1. CuNCO (Cm), under uniaxial strain of +3.6% in the [010] direction, other dimensions fixed: r2SCAN+rVV10 (remark: doubtful) hole effective mass mh* harmonically averaged over directions 3.191 m_0
2. PbTl2Se2O8 (R-3m): MS0 V/N 16.8 Å³ per atom
3. AgSnGe2Te4 (P2/m), under uniaxial strain of -0.75% in the [010] direction: PET-OMat-S (machine-learned potential) V/N 27.7 Å³ per atom
4. beryllium gold fluoride BeAu2F4 (I-42m): HSE06 theoretical min. direct gap 0.868 eV